| Crystal | Symmetry | Case | Method | Remark | Result |
|---|---|---|---|---|---|
| Pt | Fm-3m | (7 -1 1) face, non-reconstructed, misoriented from the (100) plane | RPBE on rescaled PBEsol geometries | not checked against measurements | E_surf 1.57 J m-2 |
| Pbcn TiO2 (100) slab model (α-PbO2 prototype, 6 cation layers, no substrate) | - | orientation given for a 4.5 × 5.5 × 4.9 Å bulk cell, each surface carrying 3 adsorbed H2O per 27 Å² | r2SCAN on r2SCAN+rVV10 geometries | the same calculation in r2SCAN+rVV10 missed its lab check | E_surf (mean of both faces, relative to the crystal and free H2O at 0 K) -0.39 J m-2; ΔE_ads per H2O vs. the bare slab (exothermic if negative) -1.042 eV |
| isolated slab with 6 metal-atom layers built from bulk antipolar Pbca Hf0.5Zr0.5O2 in the (010) orientation | - | planes indexed in a 10.0 × 5.2 × 5.1 Å lattice, alternating hafnium and zirconium planes, NH replacing oxygen at 2 site(s) per 51 Å² on each face | r2SCAN+rVV10 | not checked against measurements | E_surf (mean of both faces, relative to the crystal and free NH3 and H2O at 0 K) 2.66 J m-2; energy with respect to the bulk monoclinic (P21/c) phase and isolated NH3 and H2O molecules at 0 K 724.4 meV per cation; E_rel of the parent crystal (reference: bulk monoclinic P21/c) 21.6 meV per cation |